Crystal & System & Theory & Remark & Result \\
\hline
Cu(111) (clean surface) & Cl atom (in Al2Cl5; bonded to Al; one of 2 alike) of reacted Al2Cl6 (split into Al2Cl5 (on Cu) and Cl (on Cu)), coverage 1.14 per nm² & r2SCAN ΔSCF on r2SCAN+rVV10 geometries & its lab check passed, but had no case like this; other products may be lower & binding energy of the Cl 2p3/2 photoemission line (zero at the Fermi level, calibrated using one measured line) 198.50 eV \\
bare Ir(111) & Cl atom (in Cl2Ga; bonded to Ga, and to Ir of the surface) of reacted GaCl3 (split into Cl2Ga (on Ir) and Cl (on Ir)), coverage 0.98 per nm² & RPBE ΔSCF on r2SCAN+rVV10 geometries & its lab check passed, but had no case like this; other products may be lower & binding energy of the Cl 2p3/2 photoemission line (zero at the Fermi level, calibrated using one measured line) 198.04 eV \\
Mo(110) (clean surface) & Cl atom (in Cl4Ta; bonded to Ta, and to 2 Mo of the surface; one of 2 alike) of the adsorbed product of the step TaCl5 → TaCl4* + Cl*, coverage 0.89 per nm² & PBEsol ΔSCF on r2SCAN+rVV10 geometries & its lab check passed, but had no case like this; the product may have lower forms & binding energy of the Cl 2p3/2 photoemission line (zero at the Fermi level, calibrated using one measured line) 199.27 eV \\
chlorinated rutile TiO2(110), with 2.6 terminal Cl and 2.6 bridging Cl per nm² & surface Cl atom (bonded to 2 Ti; 0.6 Å below the surface's top heavy atom; one of 3 alike) & r2SCAN ΔSCF on r2SCAN+rVV10 geometries & its lab check passed, but had no case like this & Cl 2p3/2 ionization potential (IP, relative to vacuum, aligned to one experimental line) 204.72 eV \\
bare, unpassivated amorphous InGaZnO₄ & Cl atom (bonded to 2 Zn of the surface) of reacted SiMe3Cl (split into C3H9Si (on O) and Cl (on Zn)), coverage 0.86 per nm² & HSE06 ΔSCF on r2SCAN+rVV10 geometries & its lab check passed, but had no case like this; one small patch, and a learned potential made the glass; other products may be lower & Cl 2p3/2 XPS peak position on a binding-energy scale zeroed at the adsorbate-free surface's vacuum level and calibrated with one measured line 204.70 eV \\
Ru(0001) (clean surface) & Cl atom (in Cl3MoO; bonded to Mo, and to Ru of the surface) of the adsorbed product of the step MoOCl4 → MoOCl3* + Cl*, coverage 0.99 per nm² & RPBE ΔSCF on r2SCAN+rVV10 geometries & its lab check passed, but had no case like this; the product may have lower forms & binding energy of the Cl 2p3/2 photoemission line (zero at the Fermi level, calibrated using one measured line) 198.96 eV \\
Co(0001) (clean surface) & Cl atom (in Cl2MoO; bonded to Mo, and to Co of the surface) of reacted MoOCl4 (split into Cl2MoO (on Co) and 2 × Cl (on Co)), coverage 1.19 per nm² & RPBE ΔSCF on r2SCAN+rVV10 geometries & its lab check passed, but had no case like this; other products may be lower & binding energy of the Cl 2p3/2 photoemission line (zero at the Fermi level, calibrated using one measured line) 198.72 eV \\
clean (100) surface of silicon with p(2×2) ordering of buckled dimers & Cl atom (bonded to Si of the surface; one of 3 alike) of reacted GaCl3 (split into Ga (on Si) and 3 × Cl (on Si)), coverage 0.85 per nm² & r2SCAN ΔSCF on r2SCAN+rVV10 geometries & its lab check passed, but had no case like this; other products may be lower & Cl 2p3/2 XPS peak position on a binding-energy scale zeroed at the adsorbate-free surface's vacuum level and calibrated with one measured line 204.11 eV \\
SiO₂(0001) (α-quartz, 9.7 geminal silanols/nm²) & Cl atom (bonded to Al; accepting an H bond from O) of intact adsorbed AlMe2Cl, coverage 0.70 per nm² & r2SCAN ΔSCF on r2SCAN+rVV10 geometries & its lab check passed, but had no case like this & Cl 2p3/2 XPS peak position on a binding-energy scale zeroed at the adsorbate-free surface's vacuum level and calibrated with one measured line 204.26 eV \\
bare alpha-Al₂O₃ (0001) & Cl atom (bonded to Hf, and to Al of the surface; Cl-Hf 2.56 Å, Cl-surface Al 2.29 Å) of intact adsorbed HfCl4, coverage 0.73 per nm² & PBEsol ΔSCF on r2SCAN+rVV10 geometries & its lab check passed, but had no case like this; at best metastable, as a reacted form is lower & Cl 2p3/2 XPS peak position on a binding-energy scale zeroed at the adsorbate-free surface's vacuum level and calibrated with one measured line 205.13 eV \\
bare monoclinic HfO2(-111) & Cl atom (bonded to Zr) of intact adsorbed ZrCl4, coverage 0.76 per nm² & PBEsol ΔSCF on r2SCAN+rVV10 geometries & its lab check passed, but had no case like this; partly dissociated, with a bond stretched by over 18% & Cl 2p3/2 XPS peak position on a binding-energy scale zeroed at the adsorbate-free surface's vacuum level and calibrated with one measured line 203.82 eV \\
(101̄0) face of beta-Si₃N₄ bearing 4.5 NH₂ and 4.5 NH species per square nanometre & Cl atom (in Cl3Hf; bonded to Hf) of the adsorbed product of the step N-H* + HfCl4 → N-HfCl3* + HCl, coverage 0.76 per nm² & PBEsol ΔSCF on r2SCAN+rVV10 geometries & its lab check passed, but had no case like this; the product may have lower forms & Cl 2p3/2 XPS peak position on a binding-energy scale zeroed at the adsorbate-free surface's vacuum level and calibrated with one measured line 203.78 eV \\